{"formula": "La2ZrS5", "sg": "Pbam", "xc": "DFT-r2SCAN", "shear modulus of elasticity [GPa]": 37, "Young modulus [GPa]": 96}
{"formula": "C14 FeBe2", "sg": "P63/mmc", "xc": "DFT-r2SCAN", "shear modulus of elasticity [GPa]": 157, "Young modulus [GPa]": 351}
{"formula": "RhPt3Zn4", "sg": "P4/mmm", "xc": "DFT-r2SCAN", "shear modulus of elasticity [GPa]": 50, "Young modulus [GPa]": 137}
{"formula": "trirutile zinc tantalate", "xc": "DFT-r2SCAN", "shear modulus of elasticity [GPa]": 91, "Young modulus [GPa]": 237}
{"formula": "CeInGaH", "sg": "P3m1", "xc": "DFT-r2SCAN", "shear modulus of elasticity [GPa]": 47.3, "Young modulus [GPa]": 113}
{"formula": "cobalt diphosphide (CoP2)", "sg": "Pnnm", "case": "no spin", "xc": "DFT-PBE", "shear modulus of elasticity [GPa]": 113, "Young modulus [GPa]": 276}
{"formula": "ZrMnSi", "sg": "Pnma", "xc": "DFT-r2SCAN", "shear modulus of elasticity [GPa]": 99.4, "Young modulus [GPa]": 237}
{"formula": "YbMgSn", "sg": "Pnma", "xc": "DFT-r2SCAN", "shear modulus of elasticity [GPa]": 31.4, "Young modulus [GPa]": 77}
{"formula": "Pt3Ge", "sg": "P4/mbm", "xc": "DFT-r2SCAN", "shear modulus of elasticity [GPa]": 64, "Young modulus [GPa]": 175}
{"formula": "Pd3CrS4", "sg": "P42/m", "xc": "DFT-r2SCAN", "shear modulus of elasticity [GPa]": 29, "Young modulus [GPa]": 80}
{"formula": "IrSn2", "sg": "Fm-3m", "xc": "DFT-r2SCAN", "shear modulus of elasticity [GPa]": 34, "Young modulus [GPa]": 95}
{"formula": "inverse trirutile Cr2WO6", "sg": "P42/mnm", "xc": "r2SCAN+rVV10", "shear modulus of elasticity [GPa]": 112, "Young modulus [GPa]": 292}
{"formula": "ScPtSi", "sg": "Pnma", "xc": "DFT-r2SCAN", "shear modulus of elasticity [GPa]": 67.1, "Young modulus [GPa]": 177}
{"formula": "MgBe4O5", "sg": "I-4", "xc": "DFT-r2SCAN", "shear modulus of elasticity [GPa]": 117, "Young modulus [GPa]": 293}
{"formula": "PtNbSe2", "sg": "P63/mmc", "xc": "DFT-r2SCAN", "shear modulus of elasticity [GPa]": 48, "Young modulus [GPa]": 126}
{"formula": "PbPd2O4", "sg": "I41/a", "xc": "DFT-PBE", "shear modulus of elasticity [GPa]": 46, "Young modulus [GPa]": 120}
{"formula": "sodium gadolinium sulfide (NaGdS2)", "sg": "R-3m", "xc": "DFT-PBE", "shear modulus of elasticity [GPa]": 28, "Young modulus [GPa]": 68}
{"formula": "CrAl", "sg": "Pm-3m", "xc": "DFT-r2SCAN", "shear modulus of elasticity [GPa]": 64, "Young modulus [GPa]": 160}
{"formula": "TlGdSe2", "sg": "R-3m", "xc": "DFT-r2SCAN", "shear modulus of elasticity [GPa]": 24, "Young modulus [GPa]": 61}
{"formula": "WReCo2Si2", "sg": "Imm2", "xc": "DFT-r2SCAN", "shear modulus of elasticity [GPa]": 183.1, "Young modulus [GPa]": 460}
{"formula": "AuMo2S4Cl", "sg": "Pmm2", "xc": "r2SCAN+rVV10", "shear modulus of elasticity [GPa]": 21, "Young modulus [GPa]": 54}
{"formula": "Er2WOs3", "sg": "P63/mmc", "xc": "DFT-PBE", "shear modulus of elasticity [GPa]": 45, "Young modulus [GPa]": 126}
{"formula": "marcasite-type platinum dibismuthide", "xc": "DFT-r2SCAN", "shear modulus of elasticity [GPa]": 32, "Young modulus [GPa]": 86}
{"formula": "ReRuAl2", "sg": "P4/nmm", "xc": "DFT-r2SCAN", "shear modulus of elasticity [GPa]": 128.2, "Young modulus [GPa]": 322}
{"formula": "La2YbO4", "sg": "Fd-3m", "xc": "DFT-r2SCAN", "shear modulus of elasticity [GPa]": 39, "Young modulus [GPa]": 104}
{"formula": "Ba5SiO4Cl6", "sg": "C2/c", "xc": "r2SCAN+rVV10", "shear modulus of elasticity [GPa]": 19, "Young modulus [GPa]": 49}
{"formula": "RbTi3PbBi4", "sg": "P6/mmm", "case": "no spin", "xc": "DFT-r2SCAN", "shear modulus of elasticity [GPa]": 12, "Young modulus [GPa]": 31}
{"formula": "SrCaAu2Si2", "sg": "P-6m2", "xc": "DFT-r2SCAN", "shear modulus of elasticity [GPa]": 32, "Young modulus [GPa]": 83}
{"formula": "CePt", "sg": "Cmcm", "xc": "DFT-PBE", "shear modulus of elasticity [GPa]": 22.3, "Young modulus [GPa]": 62}
{"formula": "TaNb2Sn", "sg": "P42/mmc", "xc": "DFT-PBE", "shear modulus of elasticity [GPa]": 43, "Young modulus [GPa]": 119}
{"formula": "PaNS", "sg": "P4/nmm", "case": "no spin", "xc": "r2SCAN+rVV10", "shear modulus of elasticity [GPa]": 83, "Young modulus [GPa]": 213}
{"formula": "SrZrN2", "sg": "R-3m", "xc": "r2SCAN+rVV10", "shear modulus of elasticity [GPa]": 119, "Young modulus [GPa]": 289}